Computed values

We ran DFT (PBEsol) on the (100) Fe$_4$HfGe$_2$ surface (P4$_2$/mnm) (slab thickness = 3.5 Å) and found that its N(E) within ~0.2 eV of E$_F$ is 0.744 states/eV per atom, its spin polarisation in the vicinity of the Fermi level is -2.36 % and its highest spin magnetic moment among all atomic sites is 2.486 Bohr magnetons. We ran TM on Cd2OTe (I-42d) and found that its N(E) within ~0.2 eV of E$_F$ is 0.140 states/eV per atom. We ran HSEsol on the (100) GaRhV$_2$ surface (I4/mmm) (slab thickness = 8.2 Å) and found that its N(E) within ~0.2 eV of E$_F$ is 0.529 states/eV per atom. When Cu$_5$NiPt$_4$ (C2/m) is calculated with optPBE-vdW, the N(E) within ~0.2 eV of E$_F$ is 0.914 states/eV per atom, the spin polarisation in the vicinity of the Fermi level is -8.49 % and the highest spin magnetic moment among all atomic sites is 0.198 Bohr magnetons. When the (001) surface of Co4PtNi8 (C2/m) (10.2 Å film) is calculated with DFT (r2SCAN), the N(E) within ~0.2 eV of E$_F$ is 1.003 states/eV per atom, the spin polarisation in the vicinity of the Fermi level is -66.84 % and the highest spin magnetic moment among all atomic sites is 2.192 Bohr magnetons. When the (010) surface of TaRuSi (P21/m) (5.6 Å film) is calculated with DFT (r2SCAN), the N(E) within ~0.2 eV of E$_F$ is 0.740 states/eV per atom. We ran vdW-DF2 on the (100) Pd$_7$ZrAs$_2$ surface (I4/mmm) (slab thickness = 8.1 Å) and found that its N(E) within ~0.2 eV of E$_F$ is 0.486 states/eV per atom. When the (010) surface of ZrMnGe (Pnma) (5.6 Å film) is calculated with DFT (r2SCAN), the N(E) within ~0.2 eV of E$_F$ is 0.680 states/eV per atom, the spin polarisation in the vicinity of the Fermi level is 5.03 % and the highest spin magnetic moment among all atomic sites is 3.760 Bohr magnetons. When the (010) surface of WMo2Ge6 (Immm) (8.2 Å film) is calculated with optB88-vdW, the N(E) within ~0.2 eV of E$_F$ is 0.688 states/eV per atom. We ran DFT (r2SCAN) on the (110) AlRuMnTi surface (F$\bar{4}$3m) (slab thickness = 8.4 Å) (remark: doubtful) and found that its N(E) within ~0.2 eV of E$_F$ is 0.495 states/eV per atom, its spin polarisation in the vicinity of the Fermi level is -28.90 % and its highest spin magnetic moment among all atomic sites is 3.675 Bohr magnetons. When the (101) surface of Zr4NiCu (P4/mcc) (8.0 Å film) is calculated with HISS+SOC, the N(E) within ~0.2 eV of E$_F$ is 0.883 states/eV per atom. When the (001) Rh$_8$ZrSb$_2$ surface (Immm) (slab thickness = 18.2 Å) is calculated with DFT (PBEsol), the N(E) within ~0.2 eV of E$_F$ is 0.954 states/eV per atom.